Simulation summary

Q: What does r2SCAN give for Pu$_{3}$YRb$_{4}$O$_{12}$ (space group I4/mmm, No. 139)?
A: The energy above the convex hull is 38 meV per atom, the crystal binding energy relative to isolated atoms is 5.29 eV/atom, the density ρ is 7.07 g cm⁻³ and the heat of formation with spin-orbit effects included is -2.801 eV/atom.

Q: What does r2SCAN give for Pu$_{2}$CrLi$_{3}$S$_{6}$ (space group C2/m, No. 12)?
A: The conduction-band density-of-states effective mass is 3.5 m_e, the conduction band effective density of states N$_{c}$ at 300 K is 1.7e+20 cm⁻³, the CB1–CB2 separation within the CBM spin channel is 0.18 eV, the effective mass (holes) is 4.1 m_e, the hole DOS effective mass is 4.3 m_e and the valence band effective density of states N$_{v}$ at 300 K is 2.2e+20 cm⁻³.

Task: estimate the r2SCAN result for Ag7Au3Sb (space group P3m1).
Answer: Sb 5p orbital occupancy per atom 3.7 and centroid of the occupied Sb 5p PDOS (E$_{F}$ = 0) -4.10 eV

Q: What does r2SCAN give for Hf2NiRh5 (space group Pbam)?
A: The position of the reflectivity dip is 560 nm and the reflectance at the dip is 40 %.